Calculated properties

Crystal	Space group	System	Functional	Remark	Effective mass of electrons [m0]
monoclinic ordered Ba₀.₅Sr₀.₅HBr₂	Pm	-	vdW-DF2	-	0.65
monoclinic YAl₂InN₄	C2/m	-	LDA	-	0.49
TeAsCl	P63mc	sheet, 2 layers	LDA	-	0.20
monoclinic CaTlI₃	P2₁/m	isolated sheet, 3 layers	rVV10	-	0.75
tetragonal Cs₂Rb₂OAt₂	I4/mmm	-	LDA	-	0.26
trigonal TiP₂O₆F₂	P3̄m1	isolated sheet, 1 layer	LDA	-	0.88
Pb5CdS6	C2/m	-	SCAN	doubtful	0.22
tetragonal B₅N₄P	I4̄	-	r²SCAN+D4	doubtful	0.36
trigonal CsCdTlCl₆	P312	-	SCAN+rVV10	-	1.12
monoclinic Ga₆Te₄SeS	Cm	-	HSE12	-	0.31
CsHg2GaTe4	I222	-	rMS-RPBEl	-	0.27
rhombohedral NbS₂H	R3m	-	rev-vdW-DF2	-	0.70
CaAg2SnS4	I-42m	-	optB88-vdW	-	0.21
monoclinic InGa₂Te₂Se	Cm	isolated sheet, 2 layers	TASK	-	0.42
Ag3TeSe2SF	Cm	-	r²SCAN	-	0.41
tetragonal ordered NaGa₀.₅Al₀.₅O₂	I4̄	-	PBEsol	-	0.38
orthorhombic InGaSe₃	Cmc2₁	isolated sheet, 2 layers	HSEsol	-	0.18
cubic Be₆NiO₈	Fm3̄m	-	SCAN	-	0.87
zincblende MgSe	-	-	r²SCAN+D3(BJ)-ATM	-	0.21
monoclinic ordered Mg₂Si₀.₂₅Ge₀.₇₅O₄	Pm	-	OFR2	-	0.40
BaSr2Mg3O6	C2	-	WC	-	0.38
orthorhombic CdSnSCl₂	Cmcm	isolated sheet, 1 layer	r²SCAN+rVV10	-	0.60
orthorhombic PbN₃Br	Pnma	-	r²SCAN	doubtful	0.65
monoclinic ordered In₀.₂Al₀.₈As₀.₆Sb₀.₄	C2	-	PBEsol	doubtful	0.08